Platinum on the palladium site in PdAu (space group R-3m) (+0.8% (0001) biaxial strain ({111} of the parent cubic lattice), 1 out of 16 replaced) was studied in LDA, where its density of states within about 0.4 eV of the Fermi level equals 0.641 states/eV per atom.

Phosphorus on the sulfur site (site 1 of 3) in TaMoS$_3$Se (space group P3m1) (substitution level 1/12) was studied in PBE+D3(BJ), where its density of states within about 0.4 eV of the Fermi level equals 0.366 states/eV per atom.

HfZr (space group R-3m) was studied in PBE, where its density of states within about 0.4 eV of the Fermi level equals 1.504 states/eV per atom.

Antimony on the selenium site (site 1 of 3) in SnPt$_2$Se$_6$ (space group P-3m1) (substitution level 1/24) was studied in PBE+D3(BJ), where its density of states within about 0.4 eV of the Fermi level equals 0.253 states/eV per atom.

Within PBE+D4, the neutral vacancy in Cu (space group Fm-3m) (27-atom supercell) is found to have a density of states within about 0.4 eV of the Fermi level of 0.267 states/eV per atom.

ordered W$_{0.5}$Mo$_{0.5}$Te$_2$ (space group Pm) was studied in PBEsol, where its density of states within about 0.4 eV of the Fermi level equals 0.322 states/eV per atom.

Within PW91, zinc on the platinum site (site 1 of 3) in tetragonal Pt$_3$Al (space group P4/mbm) (8.33% Zn-doped) is found to have a density of states within about 0.4 eV of the Fermi level of 0.372 states/eV per atom.

Arsenic on the germanium site (site 4 of 4) in Si$_3$CGe$_2$ (space group Cm) (12.5% As-doped) was studied in r2SCAN, where its density of states within about 0.4 eV of the Fermi level equals 0.116 states/eV per atom.

Indium on the molybdenum site (site 3 of 3) in TiMo$_3$N$_2$ (space group Imm2) (16.7% In-doped) was studied in PBE, where its density of states within about 0.4 eV of the Fermi level equals 0.579 states/eV per atom.

Within LDA, indium on the aluminum site (site 1 of 4) in NaZrAl$_4$ (space group Pm) (substitution level 1/16) is found to have a density of states within about 0.4 eV of the Fermi level of 0.473 states/eV per atom.

Al substituting for Fe (next to 6 Fe and 5 Ge) in Fe3Ge2 (space group P-6m2) (16.7% Al) was studied in PBEsol, where its density of states within about 0.4 eV of the Fermi level equals 0.762 states/eV per atom, its spin polarisation near the Fermi level equals -27.48 %, its net spin moment of the cell equals 7.538 μB and its largest spin moment on one atom equals 2.241 μB.

Iron on the cobalt site in CoNi$_2$Si$_6$ (space group Immm) (substitution level 1/4) was studied in r2SCAN, where its density of states within about 0.4 eV of the Fermi level equals 0.153 states/eV per atom.